Computed values

Fe2Te (space group C2/m); SCAN+rVV10 (remark: doubtful: it includes the strain energy of another functional's geometry); formation energy 0.03 eV per atom